Q: What does rev-vdW-DF2 give for Sc₆BiSbPS₃ in C2 (remark: doubtful: it includes the strain energy of another functional's geometry)?
A: The mixing energy relative to Sc₆Bi₂PS₃ and Sc₆Sb₂PS₃ in the C2/m structure is 0.610 meV atom⁻¹.